First-principles data

r²SCAN+U (on a learned potential's structures, which DFT didn't relax again where its forces were small, with any size correction from that potential's own relaxations) gives Mg<sub>5</sub>VO<sub>6</sub> (space group No. 12) (remark: here with no correction for the supercell's size) a migration barrier E<sub>m</sub> for 3D O diffusion by the vacancy mechanism of 2.68 eV.